DFT results

Task: estimate the r2SCAN result for a (010)-oriented ZrVS4 surface (Pc, no. 7) (18.1 Å film).
Answer: electron affinity χ 5.4 eV

Q: What does MACE-MPA-0 (machine-learned potential) give for a (101)-oriented Sc3Ir2Zn surface (P4/mmm, no. 123) (6.1 Å film)?
A: The surface energy σ is 1.7 J/m².

Q: What does HSE06 give for Ca2MgNi4Sb3 (P-4m2, no. 115)?
A: The D(E) averaged from about 0.4 eV below to about 0.4 eV above E_F is 0.372 states/eV per atom.

Q: What does PBEsol give for the (010) surface of Cu2I3 (Cc) (6.1 Å film)?
A: The work function Φ is 5.8 eV.